Simulation summary

* cerium-doped HfO2 in the polar Pca2_1 phase, Ce on 6.25% of cation sites, in-plane lattice fixed to the polar phase's (111) plane at +1% biaxial strain, most stable orientation of this phase, one Hf30Ce2O64 special quasirandom structure: r2SCAN+rVV10 effective coordination number of Ce 6.7, mean bond length of Ce 2.267 Å, effective coordination number of Hf 6.7, mean bond length of Hf 2.140 Å, effective coordination number of O 3.4, mean bond length of O 2.145 Å